| formula | space group | system | method | remark | result |
|---|---|---|---|---|---|
| silicon (Si) | - | Au at a substitutional site, charge state -1, free-carrier scattering neglected | HSE06 (partly with r²SCAN force constants) + T-matrix and Boltzmann transport | the same calculation in r2SCAN missed its lab check on dopants that give free carriers; rough, as its electronic state depends on the k-points; the force constants are rough | defect concentration for a 10% reduction in lattice thermal conductivity at room temperature 6.9e+17 per cm³; defect concentration for a 50% reduction in lattice thermal conductivity at room temperature 2e+19 per cm³ |
| Mo((CH₃)₃CN)(N(CH₃)₂)* → Mo(N(CH₃)₂)* + (CH₃)₃CN* on the Mo(321) surface | - | - | harmonic transition-state theory on r²SCAN+rVV10//rev-vdW-DF2 | the same calculation in rev-vdW-DF2 missed its lab check on barriers | log10 of the site-normalized backward rate constant in s⁻¹ at unit coverages, 300 °C 6.7 |
| reaction WOF₂(g) + e⁻ → WOF⁺(g) + F⁻(g) + e⁻ | - | - | PBE0-D3(BJ)//ωB97X-D3(BJ) | not checked against measurements | thermochemical reaction threshold ΔE(0 K) 11.49 eV |
| 4H-SiC | P63mc | Zr on Si's site, in its lowest form at each charge | r2SCAN | not checked against measurements | V_rel (q = 0) 10.8 Å3; formation energy sensitivity to equibiaxial tensile strain in the (001) plane for the defect with charge 0, ∂E_form/∂ε -324 meV/%; dE_f/dε (uniaxial stress ∥ [100], tensile ε > 0, q = 0) -130 meV/% |
| interstitial carbon close to the interface of SiO₂ with the (11̄00) face of 4H-SiC | - | 0.2 Å into the 4H-SiC from interface 1, bonded to 1 C + 1 O at charge +2, bonded to 1 C + 1 O + 1 Si at charge -4, Fermi level at the VBM of 4H-SiC, against graphite | HISS | one site in one model; includes a wider rearrangement of the stack; its depth differs with its charge; not checked against measurements | formation energy for a defect charge of +2 -0.55 eV; formation energy for a defect charge of -1 4.34 eV; formation energy for a defect charge of -2 8.27 eV |
| amorphous InGaZnO4 (cooled at 3 K/ps) | - | Ga atom (bonded to 4 O; 3.87 Å from the defect) at an O vacancy holding two H (charge +2; as one H on metal and a hydroxyl; the missing O was bonded to 2 In, 1 Ga and 1 Zn; nearest metals Ga at 1.9 Å, Zn at 2.1 Å, In at 2.3 Å, In at 2.5 Å and Zn at 3.3 Å) | LAK on r²SCAN geometries | such values missed their lab check; a learned potential made the glass | nuclear quadrupole coupling constant C_Q of ⁷¹Ga -17.8 MHz |
| amorphous In-Ga-Zn oxide (In:Ga:Zn = 1:2:1) | - | Zn atom (neighbours O at 1.94, 1.96 and 2.24 Å; H at 1.59 Å; nearest metal Ga at 2.91 Å; 1.59 Å from the defect) at interstitial H (charge -1; as H on metal; nearest metals Zn at 1.6 Å, Ga at 1.8 Å, In at 3.1 Å, Ga at 3.2 Å and Ga at 3.2 Å) | r2SCAN | such values missed their lab check; a learned potential made the glass; usually not the lowest form at this charge | zinc-67 quadrupolar coupling C_Q 36.1 MHz; electric-field-gradient (EFG) asymmetry η 0.29 |
| pristine W(110) | - | (cyclopentadienyl)tris(dimethylamido)hafnium adsorbed on a full inhibitor layer of hexafluoroacetylacetone (enol) (bound by Hhfac → C5HO2F6* + ½ H2; 2.0 per nm²), 1.48 nm² supercell | r²SCAN+rVV10 | not checked against measurements | molecular adsorption energy, E(surface + molecule) − E(surface) − E(molecule) -1.06 eV |
| amorphous InGaZnO_x (In/Ga/Zn molar ratio 4/1/1) | - | In atom (bonded to 5 O; to 6 O without the defect; 2.46 Å from the defect) at an O vacancy holding one H (charge -1; as H on metal; the missing O was bonded to 2 In, 1 Ga and 1 Zn; nearest metals Zn at 1.8 Å, In at 1.8 Å, Zn at 2.5 Å, In at 2.7 Å and In at 3.5 Å) | LAK on r²SCAN geometries | such values missed their lab check, which had only other elements; a learned potential made the glass; it may ionize in a larger cell; metals trap two of the electrons, and in HSE06 such forms are almost never as stable as charge +1 | ¹¹⁵In quadrupole coupling C_Q (eQV_zz/h) 306 MHz |
| an adlayer of CN on Mo/Si-terminated tetragonal MoSi2(110) | - | 1.25 nm² cell | r²SCAN+rVV10//rev-vdW-DF2 | not checked against measurements | average formation energy ΔE_form per adsorbed species at 0.8 adsorbates/nm², with gaseous CH₄, NH₃ and H₂ as references 2.46 eV; average formation energy ΔE_form per adsorbed species at 2.4 adsorbates/nm², with gaseous CH₄, NH₃ and H₂ as references 2.75 eV; average formation energy ΔE_form per adsorbed species at 5.6 adsorbates/nm², with gaseous CH₄, NH₃ and H₂ as references 2.89 eV; average formation energy ΔE_form per adsorbed species at 6.4 adsorbates/nm², with gaseous CH₄, NH₃ and H₂ as references 2.90 eV |
| gas-phase reaction WOBr4 → WOBr3 + Br | - | - | a collision-limit estimate on r²SCAN-D4//PBE0-D3(BJ) | not checked against measurements | log10 of an upper bound on the high-pressure rate constant in s⁻¹ at 200 °C -7.1; log10 of an upper bound on the high-pressure rate constant in s⁻¹ at 300 °C -2.8; log10 of an upper bound on the high-pressure rate constant in s⁻¹ at 400 °C 0.2 |
| the gas-phase dissociative electron attachment e⁻ + GaHBr2 → GaBr2⁻ + H | - | - | B2GP-PLYP-D3(BJ)//ωB97X-D3(BJ) | not checked against measurements | thermochemical reaction threshold ΔE(0 K) 0.01 eV |
| H atom transfer from adsorbed CH₃OH to the Si-terminated NbSi₂(101̄2) surface, leaving CH₂OH* | - | - | r²SCAN+rVV10//rev-vdW-DF2 | the same calculation in rev-vdW-DF2 missed its lab check | activation energy from the adsorbed reactant 1.33 eV; transition-state energy relative to the gas-phase reactant 0.64 eV |
| the reaction RhCp(CO)2(g) + 2 Al(C2H5)3(g) → RhAl(s) + AlCp(g) + 6 C2H4(g) + 2 CO(g) + 3 H2(g) | - | - | r²SCAN+rVV10//rev-vdW-DF2 | this method missed its lab check, putting depositions too far uphill | electronic contribution to the reaction energy 6.07 eV; free energy of reaction, ΔG_r, at 200 °C and a partial pressure of 1 bar for each gas -0.47 eV; free energy of reaction, ΔG_r, at 300 °C and a partial pressure of 1 bar for each gas -1.63 eV; free energy of reaction, ΔG_r, at 400 °C and a partial pressure of 1 bar for each gas -2.77 eV |
| the intermediate in the aqueous oxidation of the Si-Si bond of Si(OSiH3)3-SiH3 (a cluster model of silicon under its native oxide) by peracetic acid | - | 3 further explicit waters, etchant at 1 mol/L, multistep oxidation; at this point: adduct | B3LYP-D4/C-PCM | - | Si-Si bond distance (bond to the leaving group) 2.366 Å |
| wurtzite AlN | P63mc | Ge on Al's site, charge +1, no free-carrier scattering, 1e20 defects/cm³, averaged over directions | PBEsol (partly with r²SCAN force constants) + T-matrix and Boltzmann transport | the same calculation in r2SCAN missed its lab check on dopants that give free carriers; the defect's scattering is probably a little low | lattice thermal conductivity (T = 300 K, boundary mean free path Λ_b = 20 nm) 29.9 W/m·K; lattice thermal conductivity (T = 300 K, boundary mean free path Λ_b = 100 nm) 65.0 W/m·K; lattice thermal conductivity (T = 300 K, boundary mean free path Λ_b = 1000 nm) 113 W/m·K |
| scandium-doped AlN, hexagonal BN-like polymorph with planarity enforced, 41.7% cation-site doping | - | in-plane cell vectors of the wurtzite phase's (0001) plane scaled by -1% biaxial strain, one special quasi-random Al₂₈Sc₂₀N₄₈ cell | PBEsol | not checked against measurements | energy relative to the wurtzite film 182.9 meV per formula unit |
| TaC | Fm-3m | Cu on Ta's site, rich limits set by the pure elements or spontaneous vacancies, ignoring other compounds | r2SCAN | not checked against measurements | E_sol(Cu), Ta-rich, μ_Cu = E_bulk(Cu) 3.07 eV; E_sol(Cu), C-rich, μ_Cu = E_bulk(Cu) 2.44 eV |
| clean ruthenium (0001) surface | - | ordered monolayer of the phosphonic acid C12H11O3P (R-PO(OH)2 → RPO3H* + ½ H2, R = biphenyl-4-yl), grafting density 3.97 molecules/nm², 2 per simulation cell | optB88-vdW on rev-vdW-DF2 geometries | this kind of calculation missed its lab check; such changes were mostly too negative; noisy by about 0.05 eV | Φ_coated − Φ_uncoated -2.64 eV |
| gas-phase reaction V(NiPr2)4 → V(NiPr2)3 + NiPr2 | - | - | PBE0-D3(BJ) | - | V-N bond length to the leaving ligand in the reactant 1.896 Å; sum of Wiberg-Mayer bond orders to the leaving ligand 0.91; relaxed bond force constant k_relaxed for the bond that dissociates 274 N/m; q_Bader(leaving ligand) in the reactant -0.50 e; bond snapping energy (electronic, unrelaxed fragments) 319 kJ mol⁻¹ |
| Al2/Rh(111) | - | most stable structure located, not reacted with the substrate | r²SCAN+rVV10 | this method missed its lab check; the slab's magnetism may be an artefact | energy gain per atom on clustering of isolated adatoms (positive if clustering is favourable) 0.03 eV; single-atom removal energy, referenced to an isolated adatom on the surface 0.05 eV; excess energy per atom relative to the bulk metal -1.04 eV; energy released per atom on forming the adsorbed cluster from free gas-phase atoms (positive if exothermic) 4.77 eV |
| amorphous InGaZnO_x (In/Ga/Zn molar ratio 2/1/1) | - | O atom (bonded to 2 In and 1 Ga; 2.39 Å from the defect) at interstitial H (charge +1; as a hydroxyl; nearest metals In at 2.6 Å, In at 2.7 Å, In at 2.7 Å, Zn at 2.8 Å and Ga at 3.2 Å) | LAK on r²SCAN geometries | such values missed their lab check; a learned potential made the glass | ¹⁷O C_Q 3.87 MHz |
| hydroxylated monoclinic HfO₂ (1̄11) facet with 2.3 terminal OH and 2.3 μ-OH groups per nm² | - | Hf atom (in C5H6HfO; bonded to O and 5 C, and to 3 O of the surface) of the adsorbed product of the step (O)2Hf(C5H5)(NMe2)* + H2O → (O)2Hf(C5H5)(OH)* + HNMe2 (earlier: HfCp(NMe2)3 binds at O-H and loses NMe2 as HNMe2, then the grafted group loses NMe2 as HNMe2 to another O-H), adsorbate coverage of 0.76 per nm² | r²SCAN+rVV10 | the product may have lower forms | length of the Hf–O bond 2.14 Å; d_min(Hf–C) 2.49 Å; longest Hf–C bond 2.54 Å; shortest Hf(adsorbate)–O(surface) bond length 1.93 Å; maximum bond length r_max(Hf–O_surf) 2.22 Å; height along the surface normal, measured from the adsorbate-free slab's topmost heavy atom 0.5 Å |
| copper (Cu) | Fm3̄m | Sc substituting for Cu at an extrinsic stacking fault (ESF) on (111) | r2SCAN | - | Bader charge of Sc at the site nearest the fault plane 1.51 e; nearest-neighbor distance of Sc on the site nearest the fault plane 2.602 Å; scandium Bader net charge away from the fault (bulk-like site) 1.51 e; d_NN(Sc) far from the fault 2.601 Å; relaxation volume far from the fault 9.4 Å3 |
| reaction RuSi(s) + SiH2Cl2(g) → 1/2 Ru2Si3(s) + 1/2 SiCl4(g) + H2(g) | - | - | optB88-vdW//rev-vdW-DF2 | not checked against measurements | electronic contribution to the reaction energy -0.39 eV; free energy of reaction, ΔG_r, at 200 °C and a partial pressure of 1 bar for each gas -0.56 eV; free energy of reaction, ΔG_r, at 300 °C and a partial pressure of 1 bar for each gas -0.59 eV; free energy of reaction, ΔG_r, at 400 °C and a partial pressure of 1 bar for each gas -0.62 eV |
| gaseous IrS | - | name: iridium monosulfide | ωB97M-V//ωB97X-D3(BJ) | - | positive-ion energy change on relaxing from the neutral's geometry -0.01 eV; anion relaxation energy (E_relaxed − E_neutral geometry) 0.00 eV |
| Co substitutional at the S site of freestanding single-layer 2H-MoS₂ | - | - | rev-vdW-DF2 | a lower bound, as the guest's own compounds aren't counted; not checked against measurements | neutral-state formation energy at Mo-rich chemical potentials, with hexagonal close-packed cobalt as the Co source 2.78 eV; neutral-state formation energy at S-rich chemical potentials, with hexagonal close-packed cobalt as the Co source 4.11 eV |
| titanium trialuminide (Al₃Ti) | I4/mmm | H in an interstitial position, D0₂₂ phase | LAK + defect scattering theory | not checked against measurements | orientationally averaged specific residual resistivity (dilute limit) 1.27 μΩ cm per at.% |
| reaction Al(CH3CH(CH2)CH3)2(Me-amd)* → Al(CH3CH(CH2)CH3)2* + Me-amd* on Al-terminated RuAl(100) | - | Me-amd: N,N'-dimethylacetamidinate | harmonic transition-state theory on r²SCAN+rVV10//rev-vdW-DF2 | the same calculation in rev-vdW-DF2 missed its lab check on barriers; no saddle was found on the path | log10(k_f/s⁻¹) at 200 °C 9.6; log10(k_f/s⁻¹) at 300 °C 10.4; log10(k_f/s⁻¹) at 400 °C 11.0; log10 of the site-normalized backward rate constant in s⁻¹ at unit coverages, 300 °C 8.5; log10 of the probability of reaction per surface impingement from the gas at 300 °C 0.0 |
| a free-standing (101) film of 8 cation layers cut from polar orthorhombic (Pca21) ZrO2 | - | polar axis c, with 1 × (NH2⁻ added on the positive face and H⁺ added on the negative face) per 37 Å² cell | r²SCAN+rVV10 | not checked against measurements | average M–O_2c bond length on the negative polar face 1.98 Å; average net Bader charge of O with 2 cation neighbors at the P− surface -1.25 e; average M–O_3c bond length on the negative polar face 2.15 Å; average net Bader charge of O with 3 cation neighbors at the P− surface -1.32 e; mean length of the bonds from OH to its 2 coordinating metal ions at the negative polar termination 2.25 Å; average Bader charge of OH coordinated to 2 cations on the negatively polarized surface -0.72 e |
| HZO (HfZrO₄) | P1̄ | Ti dopant on a Hf site, chemically ordered alloy | HSE06 | this method missed its lab check on levels | zero-phonon line (ZPL) for hole capture at q = -1 3.74 eV; Franck-Condon shift d_FC for capture of a hole by a center of charge -1 0.99 eV; average phonon energy ⟨ħω⟩ for hole trapping at a defect of charge -1 74 meV; lower bound on the electron–phonon coupling strength (Huang–Rhys S) for hole capture at defect charge -1 13.5; ΔE_b (classical, nonradiative hole capture, q = -1) 1.89 eV; emission peak energy for radiative hole capture in charge state -1 2.74 eV |
| pristine Co(0001) | - | H2O adsorbed on a full inhibitor layer of aniline (bound by aniline → C6H6N* + ½ H2; 2.0 per nm²), 1.47 nm² supercell | transition-state theory on optB88-vdW//r²SCAN+rVV10 | r2SCAN+rVV10 missed its lab check on layers' densities and losses; includes a rearrangement of the surface | activation energy of non-dissociative desorption at 250 °C (Arrhenius) 0.38 eV; log10 k_des (k_des in s⁻¹) for desorption of the intact molecule at 150 °C 11.0; log10 k_des (k_des in s⁻¹) for desorption of the intact molecule at 250 °C 11.9; log10 k_des (k_des in s⁻¹) for desorption of the intact molecule at 350 °C 12.4; log10 k_des (k_des in s⁻¹) for desorption of the intact molecule at 450 °C 12.8 |